Simulation summary

[DFT-PBEsol] SrO₂ (strontium dioxide) (I4/mmm), under an applied pressure of 6 GPa (remark: doubtful): hole conductivity effective mass (directional harmonic mean) = 2.233 mₑ
[DFT (LDA)] Rb₂CaMgAs₂ (P-4m2) (remark: doubtful): hole conductivity effective mass (directional harmonic mean) = 1.045 mₑ
[DFT-r2SCAN] ordered Cd₀.₂₅Zn₀.₇₅Se₀.₇₅Te₀.₂₅ (R3m), using the MgZn₃Se₃Te cell parameters: hole conductivity effective mass (directional harmonic mean) = 0.279 mₑ
[mBEEF] CaSnO₂ (Pmmn): hole conductivity effective mass (directional harmonic mean) = 0.764 mₑ, median ħω of optical transitions = 1.287 eV